crystal & space group & method & mean interband ε2 from 800 to 2500 nm \\
\hline
Ir$_2$SbY$_5$ & I4/mcm, no. 140 & r²SCAN & 32 \\
Ba$_3$In$_2$Pd$_7$ & R-3m, no. 166 & r²SCAN & 25 \\
LuOsB4 & Pbam & r²SCAN & 21 \\
Al$_2$LaPd$_4$Zr & P-6m2, no. 187 & r²SCAN & 27 \\